Calculations on SbB5N6 in #187 with PBE+D3(BJ) yield a volume per atom of 11.0 A^3/atom.